DFT (LDA) run on AlB2 in P6/mmm finished: density of states within about 0.2 eV of the Fermi energy = 0.125 states/eV per atom
DFT (LDA) run on lanthanum cadmium platinum oxide La₂CdPtO₆ in R-3, no. 148, uniaxial [1-100] strain of +2.4% finished: computed band gap = 1.69 eV
TASK run on C₆H₆IP in P2₁/m, no. 11, uniaxial [010] strain of -0.8% finished: computed band gap = 3.46 eV
DFT-HSE06 run on barium lanthanum lead oxide BaLa₂PbO₆ in R-3, no. 148 finished: absorption edge at α = 10 μm⁻¹ = 4.592 eV, spectral reflectance at 589 nm = 10.87 %, real refractive index (589 nm) = 1.984, extinction coefficient k at 589 nm = 0.000, real refractive index (193 nm) = 2.469, extinction coefficient k at 193 nm = 0.338